Computed values

SiH2I2 adsorbed on Si-terminated TiSi(210) (axes b < c < a) was studied in rev-vdW-DF2 (remark: some starts fell apart, so it may be short-lived), where its minimum adsorbate–surface I–Ti distance equals 2.83 Å, its minimum adsorbate–surface Si–Ti distance equals 2.53 Å, its shortest silicon-silicon bond from adsorbate to surface equals 2.77 Å, its minimum adsorbate–surface H–Ti distance equals 1.83 Å, its r$_{max}$(I–Si), adsorbate-internal bonds equals 2.78 Å and its r$_{max}$(Si–H), adsorbate-internal bonds equals 1.66 Å.